Simulation summary

1. aminated m-HfO2(001) (3.8 μ-NH2 and 3.8 μ-OH per nm²), reaction N-H* + HfCl4 → N-HfCl3* + HCl at a full inhibitor layer of butanethiol (bound by BuSH + NH2* → C4H9S* + NH3; 3.8 per nm²), less one molecule per cell,, 1.06 nm² periodic slab, gas held at 10 Pa: transition-state theory on HSE06-D3(BJ)//r2SCAN+rVV10 (remark: not checked against measurements; an unconfirmed saddle; the slab has a lower form; with estimated vibrations) log10(k/s⁻¹) from the adsorbed state at 250 °C -8.5
2. amorphous Si3N4 with 4.3 NH2 and 4.3 NH per nm², HfCl4 adsorbed on a full inhibitor layer of phenol (bound by phenol → C6H5O* + H*; 1.7 per nm²), less one molecule per cell,, 1.16 nm² cell: transition-state theory on HSE06-D3(BJ)//r2SCAN+rVV10 (remark: not checked against measurements; one patch of a glass that a learned potential made; the slab has a lower form; with estimated vibrations) k_B T² d ln k_des/dT for molecular desorption at 250 °C 2.24 eV, log10[k_des,mol (s⁻¹)] at 150 °C -7.9, log10[k_des,mol (s⁻¹)] at 250 °C -2.8, log10[k_des,mol (s⁻¹)] at 350 °C 0.6
3. bare ruthenium(0001), reaction Hf(NMe2)4 → C8H23HfN4* + H* (by C-H scission; Hf(NMe2)4 = tetrakis(dimethylamido)hafnium) at a full inhibitor layer of 1-octanethiol (bound by OctSH → C8H17S* + ½ H2; 5.7 per nm²), less one molecule per cell,, 1.57 nm² periodic slab, gas held at 10 Pa: transition-state theory on optB88-vdW//r2SCAN+rVV10 (remark: not checked against measurements; from a constrained structure, not a true saddle; the reference layer relaxed to a lower form; with estimated vibrations) activation energy for reaction out of the adsorbed state from the Arrhenius equation at 250 °C 3.23 eV, log10(k/s⁻¹) from the adsorbed state at 250 °C -22.5, log10 γ (γ = reaction probability per collision) at 250 °C -34.5
4. Cu2O(100) with 5.6 bridging OH per nm² (a model of copper's native oxide), carrying the product of MoCp2H2 → MoH(C5H5)2* + H*, reaction MoH(C5H5)2* + H2 → MoH2(C5H5)* + CpH, 1.43 nm² supercell: r2SCAN+rVV10 (remark: not checked against measurements) activation energy from the adsorbed state 2.04 eV, transition-state energy relative to the separated reactants 1.94 eV, reaction energy from the separated reactants to the adsorbed products 0.53 eV, ΔE_rxn (separated reactants → separated products) 1.69 eV, desorption energy of the gaseous by-product 1.16 eV
5. bare copper(111), (cyclopentadienyl)tris(dimethylamido)hafnium adsorbed on a full inhibitor layer of butyltrihydroxysilane (bound by Si(nBu)(OH)3 → SiC4H11O3* + ½ H2; 5.4 per nm²), 1.48 nm² periodic slab, gas held at 10 Pa: transition-state theory on rev-vdW-DF2//r2SCAN+rVV10 (remark: not checked against measurements; the reference layer relaxed to a lower form; with estimated vibrations) log10 θ_eq of the intact molecule at 250 °C, neglecting reactions -11.5
6. bare tungsten(110), reaction MoCp2H2 → MoH(C5H5)2* + H* (MoCp2H2 = bis(cyclopentadienyl)dihydridomolybdenum) at a full inhibitor layer of butanethiol (bound by BuSH → C4H9S* + ½ H2; 6.1 per nm²), 1.48 nm² periodic slab, gas held at 10 Pa: transition-state theory on r2SCAN+rVV10 (remark: not checked against measurements; from a constrained structure, not a true saddle; other bonds change too; the inhibitors move aside, over an unknown barrier; with estimated vibrations) log10 of the pre-exponential factor for the reaction from the adsorbed state in s⁻¹ at 250 °C 12.2, log10(k/s⁻¹) from the adsorbed state at 250 °C -55.2
7. bare platinum(111), reaction [C5H4N]* + Ru(tmm)(CO)3 → [C5H4N]Ru(tmm)(CO)2* + CO (Ru(tmm)(CO)3 = tricarbonyl(trimethylenemethane)ruthenium) at a full inhibitor layer of pyridine (bound by pyridine → C5H4N* + ½ H2; 4.2 per nm²), less one molecule per cell,, 1.67 nm² periodic slab, gas held at 10 Pa: transition-state theory on r2SCAN+rVV10 (remark: not checked against measurements; from a constrained structure, not a true saddle; the final products' energy is unknown; with estimated vibrations) log10 of the net rate per site in s⁻¹ at 150 °C, ignoring competing reactions -38.4, log10 of the net rate per site in s⁻¹ at 250 °C, ignoring competing reactions -31.4, log10 of the net rate per site in s⁻¹ at 350 °C, ignoring competing reactions -26.7
8. clean TiN (100) facet, reaction Ru(EtCp)(NC4H4) → C11H12NRu* + H* (by C-H scission, on the surface's metal atoms; Ru(EtCp)(NC4H4) = (ethylcyclopentadienyl)(pyrrolyl)ruthenium) at a full inhibitor layer of acetylacetone (enol) (bound by Hacac → C5H7O2* + ½ H2; 3.4 per nm²), 1.78 nm² periodic slab, gas held at 10 Pa: transition-state theory on r2SCAN+rVV10 (remark: not checked against measurements; from a constrained structure, not a true saddle; with estimated vibrations) log10 γ (γ = reaction probability per collision) at 250 °C -44.8
9. Si0.5Ge0.5(100)-(2×1), with one H on each dimer atom, bis(cyclopentadienyl)ruthenium adsorbed, 1.22 nm² cell, gas at 10 Pa: transition-state theory on HSE06-D3(BJ)//r2SCAN+rVV10 (remark: not checked against measurements; one random arrangement of the alloy) log10 θ_eq of the intact molecule at 250 °C, neglecting reactions -6.3
10. wurtzite CoO(0001) with 5.7 bridging OH per nm² (a model of cobalt's native oxide), reaction Mo(C6H6)2 → Mo(C6H6)* + C6H6, 1.40 nm² cell, gas at 10 Pa: transition-state theory on r2SCAN+rVV10 (remark: this method missed its lab check on sticking probabilities; a lower path may exist; a structure isn't fully relaxed) log10 of the net rate per site in s⁻¹ at 150 °C, ignoring competing reactions -2.3, log10 of the net rate per site in s⁻¹ at 250 °C, ignoring competing reactions -1.9, log10 of the net rate per site in s⁻¹ at 350 °C, ignoring competing reactions -1.5, log10 of the net rate per site in s⁻¹ at 450 °C, ignoring competing reactions -1.2
11. hydroxylated wz-ZnO(0001) slab with a bridging OH surface density of 5.6 nm⁻², tetrakis(dimethylamido)hafnium adsorbed on a full inhibitor layer of (dimethylamino)trimethylsilane (bound by SiMe3(NMe2) + H* → SiC3H9* + C2H7N; 2.8 per nm²), less one molecule per cell,, 1.44 nm² supercell: r2SCAN+rVV10 (remark: not checked against measurements; includes a rearrangement of the surface; the polar slab has an unscreened field) adsorption energy of the intact molecule, negative when bound -1.94 eV
12. hydroxylated hexagonal La2O3(0001), with 10.0 OH per nm², reaction O-H* + Ru(dmbd)(CO)3 → O-Ru(CO)3(dmbd·H)* (Ru(dmbd)(CO)3 = tricarbonyl(2,3-dimethylbutadiene)ruthenium), 1.20 nm² cell: r2SCAN+rVV10 (remark: not checked against measurements; other bonds change too; the slab has a lower form; the surface has many forms, and lower ones may exist) reaction energy from the separated reactants to the adsorbed products 0.37 eV
13. distorted bare cubic TaN(100) surface, reaction Mo(C6H6)2 → Mo(C6H6)* + C6H6*, 1.54 nm² supercell: rev-vdW-DF2//r2SCAN+rVV10 (remark: r2SCAN+rVV10 missed its lab check on barriers; a structure isn't fully relaxed; from a constrained structure, not a true saddle; its electronic state is in doubt; the ideal slab's distortion is peculiar to this cell) transition-state energy relative to the separated reactants -0.90 eV
14. amorphous SiO2 with 4.1 OH/nm², reaction C2F3O2* + H2O → CF3COOH + OH* at a full inhibitor layer of CF3COOH (bound by CF3COOH + OH* → C2O2F3* + H2O; 3.4 per nm²), 1.45 nm² periodic slab, gas held at 10 Pa: transition-state theory on rev-vdW-DF2//r2SCAN+rVV10 (remark: r2SCAN+rVV10 missed its lab check on layers' densities and losses; one patch of a glass that a learned potential made; the slab has a lower form; with estimated vibrations) k_B T² d ln k_des/dT for the gaseous product at 250 °C 0.60 eV, log10 k in s⁻¹ for the product desorption step at 250 °C 11.5
15. amorphous MoO3 with 4.1 OH per nm² (a model of molybdenum's native oxide), carrying the product of O-H* + Mo(NMe2)4 → O-Mo(NMe2)3* + HNMe2, reaction Mo(NMe2)3* + H2 → MoH(NMe2)2* + HNMe2, 1.46 nm² cell: r2SCAN+rVV10 (remark: a structure isn't fully relaxed; its electronic state is in doubt; one patch of a glass that a learned potential made; the precursor's own reaction is doubtful) interatomic distance across the newly formed Mo–H bond in the relaxed product 1.73 Å
16. clean NiSi(010) facet (space group No. 62 in the Pnma setting, shortest lattice vector b), reaction MoCl5 → MoCl4* + Cl* at a full inhibitor layer of (dimethylamino)trimethylsilane (bound by SiMe3(NMe2) → SiC5H14N* + ½ H2; 0.9 per nm²), 1.13 nm² periodic slab, gas held at 10 Pa: transition-state theory on optB88-vdW//r2SCAN+rVV10 (remark: not checked against measurements; an unconfirmed saddle; the slab has a lower form; with estimated vibrations) activation energy for reaction out of the adsorbed state from the Arrhenius equation at 400 °C 0.29 eV, log10(k/s⁻¹) from the adsorbed state at 400 °C 11.1, lg(r_f / s⁻¹) per site, reverse reaction excluded, T = 400 °C 4.1